{"compound": "K2 Na1 Nb1 Se4", "space_group": "I-42m", "method": "PBEsol", "hole mass (harmonic mean over directions) [m_e]": 0.790, "shear modulus (Hill average) [GPa]": 3.99, "Young's modulus (Hill average) [GPa]": 11.17, "elastic constant C11 [GPa]": 39.66, "elastic constant C12 [GPa]": 7.59}
{"compound": "LiGaF4", "space_group": "Cmmm", "method": "TASK", "hole mass (harmonic mean over directions) [m_e]": 3.335}
{"compound": "Br3 Cl3 Na2 Th1", "space_group": "P31m", "method": "r2SCAN+D3(BJ)-ATM", "remark": "doubtful", "hole mass (harmonic mean over directions) [m_e]": 2.499}
{"compound": "Cd1 Lu1 N1 O1", "space_group": "Pmma", "method": "PBEsol", "hole mass (harmonic mean over directions) [m_e]": 0.672, "shear modulus (Hill average) [GPa]": 41.42, "Young's modulus (Hill average) [GPa]": 111.4, "Poisson's ratio (Hill average)": 0.345, "longitudinal speed of sound in a polycrystal [km/s]": 4.468}
{"compound": "HgMg3S2Te2", "space_group": "P3m1", "method": "LDA", "hole mass (harmonic mean over directions) [m_e]": 0.220}
{"compound": "Mg6 S1 Se2 Te3", "space_group": "Pm", "method": "PBEsol", "hole mass (harmonic mean over directions) [m_e]": 0.676, "shear modulus (Hill average) [GPa]": 13.42, "Young's modulus (Hill average) [GPa]": 36.37, "highest zone-centre vibration of the computed cell [cm⁻¹]": 327.9, "Poisson's ratio (Hill average)": 0.355, "longitudinal speed of sound in a polycrystal [km/s]": 4.161}
{"compound": "Lu2 Mg1 O6 Sn1", "space_group": "R-3", "method": "r2SCAN", "remark": "doubtful", "hole mass (harmonic mean over directions) [m_e]": 1.995}
{"compound": "Ga1 N6 Sc3 Y2", "space_group": "P-6m2", "method": "vdW-DF2", "hole mass (harmonic mean over directions) [m_e]": 0.363}